formula  space group  system  method  remark  result
In<sub>2</sub>O<sub>3</sub> in the amorphous phase  -  O atom (neighbours In at 2.06 Å (which has 5 O), In at 2.17 Å (5 O), In at 2.23 Å (5 O), In at 2.45 Å (6 O)), sample 2, generated by quenching, no defect introduced, smeared by 1 eV, energy axis anchored to the peak position measured for ZnO  r²SCAN with half a core hole  not checked against measurements; a learned potential made the glass  O K-edge σ<sub>abs</sub> at peak 1 of 3 1.15 Mb; X-ray absorption cross-section σ at the 2nd of 3 O K-edge peaks 1.26 Mb; O K-edge XAS peak height (absolute cross section, 3rd of 3 peaks) 0.41 Mb
Hf<sub>0.5</sub>Zr<sub>0.5</sub>O<sub>2</sub>:Ba (Pca2₁, 6.25% cation-site substitution, 3.12% of O sites vacant for charge balance)  -  (001) film, equibiaxial strain -2%, one SQS realization, cell contents Hf<sub>15</sub>Zr<sub>15</sub>Ba<sub>2</sub>O<sub>62</sub>  DFT (PBEsol)  not checked against measurements  mean static k value at fixed strain 23.2; ε<sub>zz</sub>^S (static, z along the film normal) 26.3; mean high-frequency relative permittivity 5.29; static relative permittivity ε<sub>r</sub> along the long axis a at constant strain 20.6; ε<sub>b</sub> at fixed strain (static) 22.8; ε<sub>33</sub>^S (static, polar axis c) 26.3
H<sub>3</sub>PO<sub>4</sub>-promoted aqueous-phase hydrolysis of the Si-O linkage in the Si(OH)<sub>3</sub>-OSi(OH)<sub>3</sub> cluster representing SiO<sub>2</sub>  -  3 extra explicit H2O, [etchant] = 1 M, associative pathway  ωB97M-V/SMD//B3LYP-D4  this method missed its lab check  free energy of the pre-reaction complex with respect to the isolated reactants at 25 °C 0.3 kJ/mol; Gibbs free energy of the first transition state (Si-O bond formation) relative to the separated reactants at 25 °C 60.3 kJ/mol; ΔG for forming the first intermediate, an adduct, from the separate reactants at 25 °C 58.2 kJ/mol; ΔG‡(TS3) relative to separated reactants (Si–O scission + 2 H transfers, 25 °C) 90.8 kJ/mol; ΔG of the product complex vs. separated reactants (25 °C) 18.1 kJ/mol
gas-phase dissociation NEtMe → CH3CH2NCH2 + H  -  parent molecule: ethylmethylaminyl radical  B2GP-PLYP-D3(BJ)//ωB97X-D3(BJ)  not checked against measurements  BDE at 0 K 1.41 eV
the reaction CH3C(O)NCH* → CH3C(O)NC* + H* on Rh(111)  -  -  r²SCAN+rVV10//rev-vdW-DF2  the same calculation in rev-vdW-DF2 missed its lab check; the saddle has no imaginary mode on a rigid slab; the slab's lower magnetic state isn't used  activation barrier relative to the adsorbed reactant 0.50 eV
gas-phase abstraction Ru(Me-amd)2(CO)2 + H → Ru(CH3NC(CH2)NCH3)(Me-amd)(CO)2 + H2  -  Me-amd: N,N'-dimethylacetamidinate  ωB97M-V//ωB97X-D3(BJ)  this method missed its lab check on activation energies  doublet TS enthalpy relative to isolated reactants (T = 298 K) 31.5 kJ/mol
gas-phase reaction Rh(acnac)3 + NH3 → Rh(NH2)(acnac)2 + Hacnac  -  acnac: 4-methylamino-3-penten-2-onato  r²SCAN-D4//PBE0-D3(BJ)  not checked against measurements  reaction enthalpy at 298 K 153.7 kJ/mol
tantalum mononitride (TaN)  P-6m2, #187  suspended (10-10)-oriented film, 0.76 nm in thickness,, 6-atomic-layer slab, asymmetrically terminated, topmost layer Ta, 300 K, J ∥ [1-210]  PBEsol on rescaled r²SCAN geometries  not checked against measurements  Sharvin conductance per width G<sub>Sh</sub>/W at a Fermi-level offset of -0.2 eV 6.29 G₀/nm; Sharvin conductance per width G<sub>Sh</sub>/W at a Fermi-level offset of -0.1 eV 6.13 G₀/nm; Sharvin conductance per width G<sub>Sh</sub>/W at a Fermi-level offset of +0.1 eV 6.74 G₀/nm; Sharvin conductance per width G<sub>Sh</sub>/W at a Fermi-level offset of +0.2 eV 7.47 G₀/nm
GaAl<sub>3</sub>P<sub>4</sub>  P-43m, #215  erbium-for-aluminum substitution (ErAl), ordered alloy  r²SCAN with HSE06 band edges  -  single stable charge state of the dopant 0.00 e
the gas-phase dissociative ionization e⁻ + NbF5(C2H4) → NbF4(C2H4)⁺ + F + 2 e⁻  -  -  r²SCAN-D4//ωB97X-D3(BJ)  not checked against measurements  thermodynamic energy threshold E<sub>thr</sub> at 0 K 12.84 eV
organosilicate glass (SiCOH) with 25% of the bridging O atoms replaced by CH<sub>2</sub> (Si<sub>32</sub>C<sub>16</sub>O<sub>48</sub>H<sub>32</sub> supercell)  -  reaction Si-C + H2O → Si-OH + H-C of one molecule with one Si-C bond, scissile bond of 1.87 Å chosen to give a low-energy product, attacked Si center bearing 2 O and 2 C, departing C bearing 2 H and 2 Si, angled 107°, 111° and 116° from that bond  rev-vdW-DF2 on r²SCAN+rVV10 geometries  not checked against measurements; the glass is a bond-switching model  initial-state energy (molecule next to the bond) referenced to the free gas and the bare glass -0.49 eV
monoclinic (P21/c) Hf0.5Zr0.5O2 with Ge on 6.25% of the cation sites  -  clamped to the polar phase's (001) plane at -3% biaxial strain, in its own lowest orientation, one quasi-random Hf15Zr15Ge2O64 cell  r²SCAN+rVV10  -  beta angle of the monoclinic unit cell 97.2 deg; cell volume normalized per cation site 33.34 Å3; mean biaxial stress (tension positive) -11.0 GPa